Computed values

Task: estimate the RPBE on r2SCAN geometries result for the recoil ejection of Cl from the surface of surface-chlorinated monoclinic HfO2(-111), Cl coverage 2.3 terminal + 6.9 bridging per nm² (kick 50° from the outward normal at a random open azimuth to the Cl atom, which has 1 Cl-Hf bond to the surface and is outermost, 1.31 nm² cell at 0 K) (remark: not checked against measurements).
Answer: energy required to fully detach neutral Cl without re-optimisation of any atomic positions 4.73 eV